DFT results

At the PBE level, P substituting for N (site 3 of 4) in Ta3Mo3N4 [P4mm] (25% P) shows a D(E) averaged from about 0.4 eV below to about 0.4 eV above E_F of 0.435 states/eV per atom.
According to PBEsol, Co₆NiPtSi₈ [R3, no. 146] has a D(E) averaged from about 0.4 eV below to about 0.4 eV above E_F of 0.360 states/eV per atom.